Calculated properties

Ir4EuSrGe4 (space group No. 65)
functional: MACE-MPA-0 (machine-learned potential)
shear modulus (Hill average): 54.97 GPa
Young's modulus (Hill average): 137.4 GPa
highest zone-centre vibration of the computed cell: 228.0 cm⁻¹
energy of mixing from EuIr2Ge2 and SrIr2Ge2 in the I4/mmm structure: 5.441 meV/atom
Poisson's ratio (Hill average): 0.250
longitudinal speed of sound in a polycrystal: 3.842 km/s

NbMo6 (space group R-3m)
functional: PET-OMat-S (machine-learned potential)
shear modulus (Hill average): 101.5 GPa
Young's modulus (Hill average): 266.6 GPa
elastic constant C11: 366.4 GPa
elastic constant C12: 165.2 GPa
elastic constant C13: 181.4 GPa
elastic constant C33: 349.0 GPa

YAsO3 (space group No. 160)
functional: MACE-MPA-0 (machine-learned potential)
shear modulus (Hill average): 21.67 GPa
Young's modulus (Hill average): 59.02 GPa
highest zone-centre vibration of the computed cell: 726.6 cm⁻¹
Poisson's ratio (Hill average): 0.361
longitudinal speed of sound in a polycrystal: 5.049 km/s
transverse speed of sound in a polycrystal: 2.352 km/s

InGeCrF6 (space group No. 143)
functional: rVV10
shear modulus (Hill average): 12.33 GPa
Young's modulus (Hill average): 31.08 GPa
elastic constant C11: 63.07 GPa
elastic constant C12: 32.54 GPa
elastic constant C13: 14.10 GPa
elastic constant C33: 14.24 GPa

CdAuLaGe2 (space group No. 119)
functional: MACE-MPA-0 (machine-learned potential)
shear modulus (Hill average): 24.86 GPa
Young's modulus (Hill average): 67.21 GPa
elastic constant C11: 121.2 GPa
elastic constant C12: 50.67 GPa
elastic constant C13: 56.22 GPa
elastic constant C33: 110.5 GPa

Ti3N (space group R-3c)
functional: GFN1-xTB (tight binding)
shear modulus (Hill average): 66.72 GPa
Young's modulus (Hill average): 178.6 GPa
elastic constant C11: 268.8 GPa
elastic constant C12: 143.5 GPa
elastic constant C13: 138.0 GPa
elastic constant C33: 283.9 GPa

InAlAsBi (space group No. 17)
functional: LDA
shear modulus (Hill average): 23.58 GPa
Young's modulus (Hill average): 61.42 GPa
Poisson's ratio (Hill average): 0.302
longitudinal speed of sound in a polycrystal: 3.709 km/s
transverse speed of sound in a polycrystal: 1.974 km/s
elastic Debye temperature: 213.3 K

ZrHf2Ca3N6 (space group No. 12)
functional: PET-MAD-S 1.6 (machine-learned potential)
shear modulus (Hill average): 135.7 GPa
Young's modulus (Hill average): 323.2 GPa
highest zone-centre vibration of the computed cell: 630.8 cm⁻¹
energy of mixing from CaHfN2 and CaZrN2 in the R-3m structure: 0.773 meV/atom
Poisson's ratio (Hill average): 0.191
longitudinal speed of sound in a polycrystal: 7.153 km/s